Simulation summary

trigonal Mg2CdZn3O6 (space group P3m1, trigonal), H atom occupying an O lattice site (site 3 of 6), 1 in 18
functional: SevenNet-0 (machine-learned potential)
ΔE_sub: 4.49 eV

AuCuSn8 (space group C222)
functional: DFT-PBE
lattice constant a: 6.549 Å
b-axis lattice constant: 11.83 Å
unit-cell edge length c: 6.585 Å
mass per unit volume: 7.878 g/cc
mean NN distance: 2.823 Å
min. internuclear distance: 2.811 Å

monoclinic Cd3HgZnSe5 (space group Cm, monoclinic)
functional: DFT (r2SCAN)
harmonic average of the effective mass of holes over crystal directions: 0.194 mₑ

AuCuSn2 (space group Pnnm), (010) surface, 3.6 Å film
functional: WC
remark: doubtful: it includes the strain energy of another functional's geometry
γ_surf: 0.83 J/m^2

SnP (space group P-3m1), (11-20) surface, 6.2 Å film
functional: BLYP
E_vac − E_VBM: 3.96 eV

monoclinic W3Ge2Si4(010) surface (space group C2/m, monoclinic), 4.6 Å film
functional: DFT-PBEsol
calculated energy band gap: 0.00 eV

rhombohedral RuCoAl4 (space group R-3m, rhombohedral)
functional: LDA (VWN)
density of states within about 0.4 eV of the Fermi energy: 0.520 states/eV per atom

trigonal WMoS3Se (space group P3m1, trigonal), Fe atom occupying a Mo lattice site, 1 in 4
functional: PET-OMat-S (machine-learned potential)
remark: doubtful: it includes the strain energy of another functional's geometry
ΔE_sub: 2.53 eV

rhombohedral Cu2PBr (space group R3m, rhombohedral)
functional: PET-MAD-S 1.6 (machine-learned potential)
E_f: -0.06 eV atom⁻¹

tetragonal sodium perrhenate (NaReO4) (space group I41/a, tetragonal)
functional: HSE06@PBE
calculated energy band gap: 5.18 eV

orthorhombic TiNiGe2 (space group Pmn21, orthorhombic)
functional: DFT-PBEsol
volume per atom: 14.3 A^3/atom

rhombohedral Y2GaInN4(11-20) surface (space group R-3m, rhombohedral), 6.7 Å film
functional: DFT (r2SCAN)
mean NN distance: 2.101 Å
film thickness measured between the outermost atomic centers: 5.290 Å
min. internuclear distance: 1.837 Å

diyttrium carbide electride(11-20) surface, 5.3 Å film
functional: DFT (LDA)
density of states within about 0.2 eV of the Fermi energy: 1.226 states/eV per atom

monoclinic GeSiO4(001) surface (space group P21/c, monoclinic), 4.7 Å film
functional: DFT-PBE
calculated energy band gap: 1.48 eV

BaCd2Sb2, film with its surfaces parallel to the (10-11) planes, about 7 Å thick (on the ordered crystal's own axes)
functional: DFT-PBEsol
E_vac − E_VBM: 3.78 eV

rhombohedral CsK3Cl4 (space group R-3m, rhombohedral)
functional: DFT-PBE
me*: 0.45 mₑ